First-principles data

At the PBEsol ΔSCF on r2SCAN+rVV10 geometries level, a surface Al atom (bonded to 3 O, and to N of the adsorbate; 0.1 Å below the adsorbate-free surface's top heavy atom) beside intact adsorbed SiMe3(NMe2) on bare amorphous Al2O3 substrate (coverage 0.90 per nm²) (remark: its lab check passed, but had no case like this; one small patch, and a learned potential made the glass; its calibration, in a metal, may not carry over; at best metastable, as a reacted form is lower) shows a core-level Al 2p3/2 binding energy (from the vacuum level of the adsorbate-free surface, calibrated to one measured line) of 78.86 eV.